Computed values

DFT-r2SCAN predicts that O on P's site in Ga3AlP4 (P-43m) (an ordered alloy) (remark: this charge state isn't settled) has a Bader charge on O for defect charge state q = +1 of -1.46 e and a Bader charge on O for defect charge state q = -1 of -1.51 e. B3LYP-D4/C-PCM gives the first transition state in the aqueous cleavage of the Sn-N bond of SnF3-NHSn(OH)3 (a cluster model of the oxidised surface of a nitride of Sn) by F⁻ (3 further explicit waters, etchant at 1 mol/L, a path on which the metal first binds the new group; at this point: Sn-F forms) a Sn(central)–N(leaving) bond length of 2.123 Å, a magnitude of the imaginary wavenumber of 100 cm⁻¹, a Sn···F distance for the bond being formed of 3.012 Å and an angle of the bond being formed to the leaving-group bond of 86 °. RPBE//r2SCAN+rVV10 predicts that the etch step *TiI + *I → TiI2(g) (the Ti is an adatom, and takes I from the terrace) on Ti(0001) with 3.4 I/nm² on the terrace (1.19 nm² cell) (remark: not checked against measurements; its electronic state is in doubt; r2SCAN+rVV10's magnetism here may be an artefact; the product is barely a minimum; the saddle may be that of another motion) has a reverse barrier from the adsorbed products of 0.09 eV. LAK on r2SCAN geometries predicts that an O atom (bonded to 1 Ga and 3 Zn at 1.90 to 2.22 Å) in amorphous Ga-Zn oxide (Ga:Zn = 1:1) (defect-free, quenched sample 6) (remark: such values missed their lab check; a learned potential made the glass) has a nuclear quadrupole coupling constant C_Q of ¹⁷O of -2.10 MHz. DD-r2SCAN gives a vacancy on the O sublattice neighboring a Si substitutional on Al in rhombohedral perovskite lanthanum aluminate (in its lowest form at each charge) (remark: the pair may not be bound; not checked against measurements) a (2+/1+) level relative to the valence band maximum of 4.26 eV. HSE06 on r2SCAN geometries gives an In atom (bonded to 6 O; 2.62 Å from the defect) at an O vacancy holding two H (charge +2; as one H on metal and a hydroxyl; the missing O was bonded to 1 In and 3 Zn; nearest metals Zn at 1.7 Å, In at 1.9 Å, Zn at 2.2 Å, Zn at 2.7 Å and In at 3.3 Å) in a-In-Zn-O (cation ratio In:Zn = 1:2) (remark: such values missed their lab check, which had only other elements; a learned potential made the glass) a C_Q(¹¹⁵In) of -120 MHz. DFT-HSE06 gives an ordinary bond between two Si atoms near the boundary between SiO2 and Si0.5Ge0.5(001) epitaxially strained to Si (1.5 Å into the Si0.5Ge0.5 from interface 1, at a site bonded to 1 Ge + 1 O + 2 Si, Fermi level at the VBM of Si0.5Ge0.5) (remark: one site in one model; not checked against measurements) a relative formation energy at q = +2, referenced to the neutral site as built of 2.16 eV, a relative formation energy at q = 0, referenced to the neutral site as built of 0.00 eV and a relative formation energy at q = -1, referenced to the neutral site as built of 0.86 eV. PBEsol ΔSCF on r2SCAN+rVV10 geometries predicts that a surface Zn atom (bonded to 3 O, and to Cl of the adsorbate; 1.3 Å below the adsorbate-free surface's top heavy atom; one of 2 alike) beside reacted TaCl5 (split into Cl4Ta (on O and Zn) and Cl (on Zn)) on hydroxylated wz-ZnO(0001) (5.6 μ-OH nm⁻²) (coverage 0.92 per nm²) (remark: its lab check passed, but had no case like this; the slab has an unscreened polarization field; the slab's own field lowers the top's lines by roughly 0.2 eV against the substrate's; other products may be lower) has a Zn 2p3/2 CLS relative to the substrate component of 0.22 eV. PBEsol on HSE06 geometries predicts that Nb on Zr's site next to interstitial F in monoclinic ZrO2 (P21/c) (charge +1, spin 1/2, about C1 symmetry, nucleus: Zr with 7 O at 2.05 to 2.28 Å, 4.27 Å from the atom with the most spin) (remark: a lower, rearranged state exists; the isotropic part lacks core polarization) has a b(⁹¹Zr) (axial hf coupling, A∥ = a + 2b) of -3.41 MHz. RPBE//r2SCAN+rVV10 predicts that the reaction BH3 → BH2* + H* (dissociative adsorption) on clean Ta(110) (1.23 nm² cell) (remark: not checked against measurements) has an adsorption energy of the reactant before it reacts (negative values mean binding) of -2.34 eV, an E(product) − E(separated reactants) of -2.78 eV and a reaction energy relative to the separated reactants, product at the best site found of -2.99 eV. DFT-r2SCAN gives interstitial S in BN (F-43m) (in the lowest form on its migration path) (remark: not checked against measurements) a lowest eigenvalue of the elastic dipole tensor in charge state 0 (positive for lattice expansion) of 35.1 eV, an intermediate eigenvalue of the elastic dipole tensor in charge state 0 (positive for lattice expansion) of 40.0 eV and an elastic dipole tensor, max. principal value (q = 0, > 0 for expansion) of 71.7 eV. r2SCAN+rVV10 predicts that the reaction O-H* + Ni(iPr-amd)2 → O-Ni(iPr-amd)* + HiPr-amd (first ligand exchange; iPr-amd = N,N'-diisopropylacetamidinato) on hydroxylated (101) surface of α-cristobalite SiO2, 4.9 OH nm⁻², all single silanols (1.63 nm² cell) (remark: the saddle covers only part of the step) has a Bader charge of reacting Ni (TS) of 0.94 e. HSE06//r2SCAN+rVV10 gives bare GaN(10-10) following chlorine adsorption, 12.2 × 10¹⁴ cm⁻² Cl added (0.99 nm² cell) (remark: a rebuilt layer, which a real surface needn't reach) a vacuum potential energy step change from the unmodified surface, relative to the deep-slab potential of 1.98 eV. HSE06 on r2SCAN geometries predicts that an O atom (bonded to 3 Ga; 3.52 Å from the defect) at an O vacancy (charge +2; the missing O was bonded to 2 Ga; nearest metals Ga at 2.7 Å, Ga at 2.7 Å, Ga at 2.9 Å, Ga at 2.9 Å and Ga at 3.4 Å) in a-In-Ga-O (cation ratio In:Ga = 1:5) (remark: such values missed their lab check; a learned potential made the glass; includes a lasting rearrangement of the glass) has a nuclear quadrupole coupling constant C_Q of ¹⁷O of 5.16 MHz. DFT-r2SCAN gives an In atom (bonded to 6 O; 3.60 Å from the defect) at an O vacancy holding one H (charge -1; as H on metal; the missing O was bonded to 2 In and 2 Zn; nearest metals Zn at 1.5 Å, In at 1.7 Å, Zn at 2.1 Å, In at 2.5 Å and In at 3.5 Å) in a-In–Ga–Zn–O with cation ratio In:Ga:Zn = 2:1:3 (remark: not checked against measurements; a learned potential made the glass; it may ionize in a larger cell; metals trap two of the electrons, and in HSE06 such forms are almost never as stable as charge +1; without the cell's charged background, about 0.2 eV higher per unit of positive charge; with the core hole its sign may differ) an initial-state In 1s core-level binding energy shift relative to the In average in the defect-free film of -0.37 eV and a ΔE_B(In 1s, initial state) with respect to the same site in the defect-free cell of -0.05 eV. r2SCAN+rVV10 gives (001)-oriented polar orthorhombic Hf0.5Zr0.5O2 (space group Pca2_1) between short-circuited (110)-oriented molybdenum electrodes (8 cation planes thick, ordered alloy, bcc Mo strained to fit the film, abrupt single-domain model, polarization counted from cubic fluorite, polarized from bottom to top, with one added H atom between cation planes 3 and 4 from the bottom, one per 79 Å², neutral cell, planes counted from the interface that the polarization points away from) (remark: not checked against measurements) an avg. cation Bader charge, cation plane no. 1 of 2.43 e, an avg. cation Bader charge, cation plane no. 2 of 2.67 e, an avg. cation Bader charge, cation plane no. 3 of 2.67 e, an avg. cation Bader charge, cation plane no. 4 of 2.67 e, an avg. cation Bader charge, cation plane no. 5 of 2.67 e and an avg. cation Bader charge, cation plane no. 6 of 2.67 e. r2SCAN on r2SCAN+rVV10 geometries predicts that intact adsorbed H2O on pristine (001) facet of m-HfO2 (coverage 0.95 per nm²) (remark: the surface is metastable, as it has a lower form; at best metastable, as a reacted form is lower) has a change in vacuum level on adsorption (after minus before) of -0.51 eV. transition-state theory on rev-vdW-DF2 with r2SCAN+rVV10's prefactor predicts that Ag/hydroxylated α-Al2O3(0001) (single adatom, 15.3 bridging OH per nm²) (remark: the same calculation in r2SCAN+rVV10 missed its lab check on barriers) has a hopping rate per path in the easiest direction at 25 °C of 2.5e+08 s⁻¹, a hopping rate per path in the easiest direction at 100 °C of 1.2e+09 s⁻¹, a hopping rate per path in the easiest direction at 250 °C of 7.6e+09 s⁻¹ and a hopping rate per path in the easiest direction at 400 °C of 2.1e+10 s⁻¹. DFT-r2SCAN gives Re diffusion via vacancies in hexagonal hafnium diboride (#191) (on Hf's site, paired with a vacancy of Hf) (remark: not checked against measurements; activation energies built on it missed their lab check) an activation energy for migration within the (001) plane of 6.01 eV, an upper bound on the barrier to 3D long-range migration, E_m of 9.11 eV and an E_saddle,max (solute hops) − E_min (solute–vacancy pair) of 5.87 eV. TASK on r2SCAN+rVV10 geometries predicts that a wurtzite Al0.67Sc0.33N(0001) film sandwiched between two Mo(110) electrodes under short-circuit boundary conditions (8 cation planes thick, ordered alloy with zigzag chains of the rarer cation, bcc Mo strained to fit the film, abrupt single-domain model, with Ta in place of the metal of the electrode's first plane at its top interface, polarized toward the top interface) (remark: not checked against measurements) has an out-of-plane internal field E_int in the film (positive if parallel to the polarization) of 2.6 MV/cm. RPBE predicts that a single Pd atom adsorbed at the B step edge (triangular microfacet) of Ru(0001) has a relative energy of the lower-edge step site (terrace = 0) of -0.509 eV. PBE0-D3(BJ)//ωB97X-D3(BJ) gives an intermediate of the gas-phase ligand exchange Co(Me-amd)2 + AlCl3 → Co(Me-amd)Cl + Al(Me-amd)Cl2 (quartet, with both the old and the new bonds; Me-amd: N,N'-dimethylacetamidinate) (remark: not checked against measurements) an enthalpy at 298 K with respect to the infinitely separated reactants of -229.5 kJ/mol. PBEsol ΔSCF on HSE06 geometries predicts that a Hf atom (bonded to 6 O at 2.03 to 2.19 Å; 3.4 Å from the defect's centre; 0.1 Å into the amorphous InGaZnO4 from the interface) at an O vacancy with added H (charge +3; 2.7 Å into the amorphous HfO2 from the interface) in a stack of non-crystalline HfO2 layer over a non-crystalline InGaZnO4 underlayer (remark: atoms' shifts narrowly missed their lab check; one small model of the interface; includes a wider rearrangement of the stack; atoms move off their sites; the passivant doesn't stay bonded at the defect; the frozen core made Hf's shifts 21% too large in test molecules; the band offset between the layers probably has the wrong sign) has an E_B − ⟨E_B⟩ for Hf 4f (average taken inside the amorphous HfO2 without the defect) of 0.31 eV, a Hf 4f initial-state shift with respect to the average binding energy in the interior of the amorphous HfO2 without the defect of 0.23 eV and a screening contribution to the Hf 4f binding-energy shift with respect to the average inside the a-HfO2 without the defect of 0.08 eV. r2SCAN+rVV10//rev-vdW-DF2 predicts that the reaction Pt(PF3)2* → Pt(PF3)* + PF3* on Si-terminated PtSi(011) (axes b < a < c) precovered with 10.1 Si per nm² (1.58 nm² cell) (remark: the same calculation in rev-vdW-DF2 missed its lab check on clean surfaces' barriers; it binds differently on the clean surface) has a TS energy shift, covered minus clean surface, gas-referenced of -0.49 eV.